Simulation summary

Compound	Space group	Case	Theory	Minimum principal value of the onsite force-constant tensor Φ_ii of the boron atom [eV/Å²]	B self-force constant in the principal direction of intermediate stiffness [eV/Å²]	on-site IFC of B (stiffest axis) [eV/Å²]
wurtzite BeO	P63mc, #186	interstitial boron (B_{i}), q = +3	HSE06 hybrid DFT	24.8	32.0	35.7